DFT results

At the HSE06 with spin–orbit coupling level, orthorhombic bismuth(III) selenide shows a Seebeck coefficient Sc of the undoped material at 600 K of -256 uV/K and a Seebeck coefficient Sc of the undoped material at 900 K of -168 uV/K. At the r²SCAN level, a neutral missing germanium atom in ZnAl2GeN4 [I-42m] (at the Ge-rich extreme) shows an unrelaxed E_form of 9.33 eV. According to r²SCAN+rVV10, Fr2AmCl8 [C2/m] has a heat of formation with spin-orbit effects included of -1.824 eV atom⁻¹. At the r²SCAN level, InGa [P21/m] shows a formation energy relative to the convex hull of 58 meV per atom.